Calculated properties

Al2SeS(100) (space group Pmn2_1, no. 31) (7.5 Å thick layer) was studied in LDA (remark: doubtful: it includes the strain energy of another functional's geometry), where its surface energy per unit area equals 0.64 J/m^2.

Within PBEsol, the (010) surface of WMo (space group Cmme) (6.7 Å film) is found to have a surface energy per unit area of 3.40 J/m^2.

The (0001) surface of alpha-quartz GeO2 (space group P3221) (5.7 Å film) was studied in rigid-ion Morse (force field), where its surface energy per unit area equals 2.29 J/m^2.

GaAl2As3(010) (space group Imm2, no. 44) (12.2 Å thick layer) was studied in LDA (remark: doubtful: it includes the strain energy of another functional's geometry), where its surface energy per unit area equals 0.92 J/m^2.

Bi2O2Te(100) (space group I4/mmm, no. 139) (3.9 Å thick layer) was studied in PET-MAD-S 1.6 (machine-learned potential), where its surface energy per unit area equals 0.38 J/m^2.

Within r²SCAN, MnP-type PtGe(001) (space group Pnma, no. 62) (6.1 Å thick layer) is found to have a surface energy per unit area of 1.15 J/m^2.

Fe5Co2Ni3(110) (space group P2/m, no. 10) (8.5 Å thick layer) was studied in PET-OMat-S (machine-learned potential), where its surface energy per unit area equals 2.46 J/m^2.

TaNbC2(100) (space group C2/m, no. 12) (11.0 Å thick layer) was studied in SevenNet-0 (machine-learned potential), where its surface energy per unit area equals 2.76 J/m^2.

Within revPBE, the (010) surface of YCoC2 (space group Amm2) (9.0 Å film) (remark: doubtful: it includes the strain energy of another functional's geometry) is found to have a surface energy per unit area of 2.14 J/m^2.

Within rigid-ion Morse (force field), the (100) surface of orthorhombic CaZrO3 (space group Pnma) (8.7 Å film) is found to have a surface energy per unit area of 2.06 J/m^2.

Within PET-OMAD-S (machine-learned potential), Au3In(100) (space group I4/mmm, no. 139) (8.3 Å thick layer) is found to have a surface energy per unit area of 0.99 J/m^2.

Within PBE, the (11-20) surface of BaAl2P2 (space group P63/mmc) (4.0 Å film) is found to have a surface energy per unit area of 0.46 J/m^2.